{"formula": "strontium disulfide (SrS2)", "sg": "I4/mcm", "case": "S-site P (P(S)), 1-in-16 replacement", "xc": "DFT (r2SCAN)", "remark": "doubtful", "net spin moment of the cell [μB]": 1}